DFT results

At the r2SCAN+rVV10 level, H-terminated Ge(111) (one H per top Ge atom) with 7.2 H per nm² replaced by Br (cell area 1.25 nm²) (remark: this method missed its lab check on level shifts) shows a vacuum level offset between the modified and unmodified surfaces (modified minus unmodified), referenced to the bulk-like region of the slab of 1.28 eV.
At the r2SCAN+rVV10 level, fluorinated monoclinic ZrO₂ (001) slab, 7.5 bridging F per nm², 5.6 O per nm² replaced by 2 F each (cell area 1.07 nm²) shows a vacuum level offset between the modified and unmodified surfaces (modified minus unmodified), referenced to the bulk-like region of the slab of 1.20 eV.